compound  symmetry  method  remark  result
Ti(10-11)/1L-MoTe2 contact  -  r2SCAN+rVV10 with HSE06 band edges  this method failed a lab check: a barrier's change between two contacts, against spectra  Schottky barrier to the conduction band 0.647 eV; Schottky barrier to the valence band 0.729 eV
orthorhombic CaZrO3(100)/tetragonal MgSiAs2(110) junction, fit 2  -  r2SCAN+rVV10 with HSE06 band edges  -  valence-band offset (film minus the substrate) -3.24 eV; conduction-band offset (film minus the substrate) 0.635 eV
P63/mmc MoTe2(0001) on R-3c IrF3(0001)  -  r2SCAN+rVV10 with HSE06 band edges  -  valence-band offset (film minus the substrate) 0.200 eV; conduction-band offset (film minus the substrate) -1.82 eV
Rh(110)/1L-PtSe2 contact  -  r2SCAN+rVV10 with HSE06 band edges  this method failed a lab check: a barrier's change between two contacts, against spectra  Schottky barrier to the conduction band 1.04 eV; Schottky barrier to the valence band 0.702 eV
tetragonal BaS3(001) with a cubic K2PtCl6(100) overlayer  -  r2SCAN+rVV10  -  work of interfacial separation 0.243 J m⁻²; smallest cross-interface atomic separation 3.25 angstrom; interface dipole (ID) -0.743 eV
BaAlGe (0001)  P-6m2  r²SCAN  -  γ_surf 0.8 J m⁻²
Pm-3m HoRh(110) on Fm-3m KBr(100)  -  r2SCAN+rVV10  this method failed a lab check: work of separation  work of interfacial separation 0.441 J m⁻²
R-3m GeSb2Te4(0001) on R-3m RbSmS2(0001)  -  r2SCAN+rVV10  -  work of interfacial separation 0.230 J m⁻²; smallest cross-interface atomic separation 3.81 angstrom; interface dipole (ID) 1.97 eV
AlP(110) with a Pt overlayer  -  r2SCAN with HSE06 band edges  this method failed a lab check: a barrier's change between two contacts on one III–V crystal; this method failed a lab check: a barrier's change between two nitrides or other such compounds on Si or Ge  Schottky barrier to the conduction band 0.927 eV; Schottky barrier to the valence band 1.33 eV
cubic SnTe(100)/tetragonal Ba2SnO4(001) junction  -  r2SCAN+rVV10 with HSE06 band edges  -  valence-band offset (film minus the substrate) 2.36 eV; conduction-band offset (film minus the substrate) -1.80 eV
cubic Cu3NbSe4(110)/ilmenite-type CaSnO3(10-14) junction  -  r2SCAN+rVV10 with HSE06 band edges  -  valence-band offset (film minus the substrate) 2.41 eV; conduction-band offset (film minus the substrate) -0.246 eV
film of bct In(101) on rhombohedral Al4C3(0001), fit 2  -  r2SCAN+rVV10 with HSE06 band edges  this method failed a lab check: a barrier's change between two metals on one substrate  Schottky barrier to the conduction band 0.472 eV; Schottky barrier to the valence band 1.67 eV
monoclinic HfS3(001) with a bcc Cr(110) overlayer  -  r2SCAN+rVV10  -  smallest cross-interface atomic separation 2.30 angstrom; interface dipole (ID) 0.0704 eV
hexagonal GaS(0001) with an orthorhombic SrV2O6(100) overlayer  -  r2SCAN+rVV10  -  work of interfacial separation 0.121 J m⁻²; smallest cross-interface atomic separation 3.01 angstrom; interface dipole (ID) 0.415 eV
NiAl(110)–Ga-ended Ti2GaC(0001) interface  -  r2SCAN+rVV10  -  work of separation (WoS) 2.79 J m⁻²; Wad (capped at 2γ_metal) 2.79 J m⁻²; equilibrium contact angle 66.7 °; vertical distance across the interface 2.10 angstrom
CuIn3P2S2  P-4m2  r²SCAN  -  K0 70 GPa